formula	space group	theory	Ba 5p PDOS per atom integrated over occupied states	EF-referenced center of mass of the occupied Ba 5p partial DOS [eV]	In 5s PDOS per atom integrated over occupied states	EF-referenced center of mass of the occupied In 5s partial DOS [eV]	In 5p PDOS per atom integrated over occupied states	EF-referenced center of mass of the occupied In 5p partial DOS [eV]
Ba₂InSn₆	P-3m1, trigonal	r²SCAN	6.0	-14.33	1.3	-5.41	2.0	-3.59